[harmonic transition-state theory on optB88-vdW//rev-vdW-DF2] reaction Ti(NH3)CpCl3* → Ti(NH2)CpCl3* + H* on N/Ti-terminated TiN(100) (remark: the same calculation in rev-vdW-DF2 missed its lab check on barriers): log10 of the forward rate constant in s⁻¹ (200 °C) = 7.4, log10 of the forward rate constant in s⁻¹ (300 °C) = 8.2, log10 of the forward rate constant in s⁻¹ (400 °C) = 8.8, log10 of the backward rate constant in s⁻¹ (300 °C, per site at unit coverages) = 3.2